Computed values

PET-OMAD-S+D3(BJ) (machine-learned potential) gives Al2SiSe (I-42d, tetragonal) a K_0 of 65 GPa.
GGA-PBEsol predicts that Hf2Nb3TiC6 (C2/m, monoclinic) has a heat of formation of -0.8 eV/atom.
SCAN+rVV10 gives a thin (11-20)-oriented layer of Ta2VC2 (thickness: approx. 9 Å, indexing: ordered cell) a WF of 3.7 eV.
HSE06+BSE predicts that Ca3Nb2O8 (C2/m, monoclinic) has an E_b (lowest direct exciton) of 1.273 eV, an energy of the lowest optically active exciton of 4.770 eV and a n(589 nm) with excitonic effects of 1.988.